Calculated properties

Br2Cu2O4Yb3 in I4/mmm by r2SCAN+rVV10 -> current spin polarisation P 39 %
BiRb3Se8U3 in R-3m by r2SCAN+rVV10 -> current spin polarisation P 100 %
K3Ce3MgS8 in R-3m by r2SCAN+rVV10 -> current spin polarisation P 100 %
Br6LiPdRb2 in R-3m by r2SCAN+rVV10 -> current spin polarisation P 100 %
KCuMnBr5 in C2/c by r2SCAN+U+rVV10 -> current spin polarisation P 100 %
K4Pu3Se8Th in R-3m by r2SCAN+rVV10 -> current spin polarisation P 100 %
Br6RbV2 in C2/m by r2SCAN+U+rVV10 -> current spin polarisation P 100 %
CeCuLaS4 in P2_1/m by r2SCAN -> current spin polarisation P -19 %
Ce3NaRb4S8 in R-3m by r2SCAN+rVV10 -> current spin polarisation P 100 %
RbAg5F8 in C2/m by r2SCAN -> current spin polarisation P -100 %
KO6PtTe in P312 by r2SCAN -> current spin polarisation P -100 %
O9Pu3Rb in P-1 by r2SCAN+U -> current spin polarisation P 100 %